formula & space group & case & method & remark & activation energy for Co-vacancy-mediated diffusion at equilibrium under Co-rich conditions, referenced to the most stable site [eV] & equilibrium activation energy Q for diffusion via Co vacancies in the Si-rich limit, measured from its lowest-energy site [eV] \\
\hline
cobalt disilicide (CoSi$_{2}$) & Fm$\bar{3}$m, #225 & Os solute, chemical potentials bounded by the elemental phases or spontaneous vacancy formation, competing compounds not considered & r2SCAN & this method missed its lab check; this route is in doubt & 5.02 & 2.92 \\